Calculated properties

Compound; Space group; Theory; Remark; Result
La2PtSe; R-3m; r²SCAN+rVV10; metallic, and in good metals electrons carry most of the heat; "r²SCAN Wiedemann-Franz electronic thermal conductivity κel at 300 K 12 W m-1 K-1; Pugh ratio (K/G) 2.76; longitudinal wave speed cL 3.62 km s⁻¹; speed of sound (transverse waves) 1.79 km s⁻¹; average speed of sound 2.01 km s⁻¹; ΘD 196 K; minimum phonon thermal conductivity 0.43 W m-1 K-1"
L12 Fe3Ge; -; r2SCAN; metallic, and in good metals electrons carry most of the heat; "carrier thermal conductivity LσT at 300 K calculated with PBEsol 31 W m-1 K-1; Pugh ratio (K/G) 2.30; longitudinal wave speed cL 5.76 km s⁻¹; speed of sound (transverse waves) 3.02 km s⁻¹; average speed of sound 3.38 km s⁻¹; ΘD 436 K; minimum phonon thermal conductivity 1.2 W m-1 K-1"
BaNi2Ge; Pmmn; r2SCAN; metallic, and in good metals electrons carry most of the heat; "electronic thermal conductivity from the Wiedemann–Franz law at 300 K 37 W m-1 K-1; Pugh ratio (K/G) 2.69; longitudinal wave speed cL 3.86 km s⁻¹; speed of sound (transverse waves) 1.93 km s⁻¹; average speed of sound 2.16 km s⁻¹; ΘD 235 K; minimum phonon thermal conductivity 0.57 W m-1 K-1"
CuFeSb; P4/nmm; r2SCAN; metallic, and in good metals electrons carry most of the heat; "carrier thermal conductivity LσT at 300 K calculated with PBEsol 35 W m-1 K-1; Pugh ratio (K/G) 2.31; longitudinal wave speed cL 4.47 km s⁻¹; speed of sound (transverse waves) 2.34 km s⁻¹; average speed of sound 2.62 km s⁻¹; ΘD 310 K; minimum phonon thermal conductivity 0.80 W m-1 K-1"
Ir2PtZr; P4/mmm; r2SCAN; metallic, and in good metals electrons carry most of the heat; "electronic thermal conductivity from the Wiedemann–Franz law at 300 K 85 W m-1 K-1; Pugh ratio (K/G) 1.68; longitudinal wave speed cL 5.28 km s⁻¹; speed of sound (transverse waves) 3.04 km s⁻¹; average speed of sound 3.37 km s⁻¹; ΘD 401 K; minimum phonon thermal conductivity 1.0 W m-1 K-1"
Cu2RuZn5; I4/mmm; r2SCAN; metallic, and in good metals electrons carry most of the heat; "electronic thermal conductivity from the Wiedemann–Franz law at 300 K 34 W m-1 K-1; Pugh ratio (K/G) 2.60; longitudinal wave speed cL 4.97 km s⁻¹; speed of sound (transverse waves) 2.51 km s⁻¹; average speed of sound 2.81 km s⁻¹; ΘD 356 K; minimum phonon thermal conductivity 1.0 W m-1 K-1"
P4ScY2Zr; P2/m; r2SCAN; metallic, and in good metals electrons carry most of the heat; "electronic thermal conductivity from the Wiedemann–Franz law at 300 K 43 W m-1 K-1; Pugh ratio (K/G) 1.44; longitudinal wave speed cL 6.80 km s⁻¹; speed of sound (transverse waves) 4.08 km s⁻¹; average speed of sound 4.52 km s⁻¹; ΘD 491 K; minimum phonon thermal conductivity 1.1 W m-1 K-1"
YCu2Zn3; P6/mmm; r2SCAN; metallic, and in good metals electrons carry most of the heat; "electronic thermal conductivity from the Wiedemann–Franz law at 300 K 51 W m-1 K-1; Pugh ratio (K/G) 2.03; longitudinal wave speed cL 4.88 km s⁻¹; speed of sound (transverse waves) 2.66 km s⁻¹; average speed of sound 2.97 km s⁻¹; ΘD 354 K; minimum phonon thermal conductivity 0.91 W m-1 K-1"
SrZn5; Pnma; r2SCAN; metallic, and in good metals electrons carry most of the heat; "electronic thermal conductivity from the Wiedemann–Franz law at 300 K 20 W m-1 K-1; Pugh ratio (K/G) 1.80; longitudinal wave speed cL 4.23 km s⁻¹; speed of sound (transverse waves) 2.39 km s⁻¹; average speed of sound 2.66 km s⁻¹; ΘD 298 K; minimum phonon thermal conductivity 0.71 W m-1 K-1"
CN2Zr3; P-3m1; r2SCAN; metallic, and in good metals electrons carry most of the heat; "electronic thermal conductivity from the Wiedemann–Franz law at 300 K 47 W m-1 K-1; Pugh ratio (K/G) 1.48; longitudinal wave speed cL 8.24 km s⁻¹; speed of sound (transverse waves) 4.92 km s⁻¹; average speed of sound 5.44 km s⁻¹; ΘD 700 K; minimum phonon thermal conductivity 1.9 W m-1 K-1"
BaNiGa2; R-3m; r2SCAN; metallic, and in good metals electrons carry most of the heat; "electronic thermal conductivity from the Wiedemann–Franz law at 300 K 18 W m-1 K-1; Pugh ratio (K/G) 1.97; longitudinal wave speed cL 4.04 km s⁻¹; speed of sound (transverse waves) 2.22 km s⁻¹; average speed of sound 2.48 km s⁻¹; ΘD 261 K; minimum phonon thermal conductivity 0.59 W m-1 K-1"
Ga4ScV2; I4/mmm; r2SCAN; metallic, and in good metals electrons carry most of the heat; "electronic thermal conductivity from the Wiedemann–Franz law at 300 K 26 W m-1 K-1; Pugh ratio (K/G) 1.33; longitudinal wave speed cL 5.84 km s⁻¹; speed of sound (transverse waves) 3.58 km s⁻¹; average speed of sound 3.95 km s⁻¹; ΘD 470 K; minimum phonon thermal conductivity 1.2 W m-1 K-1"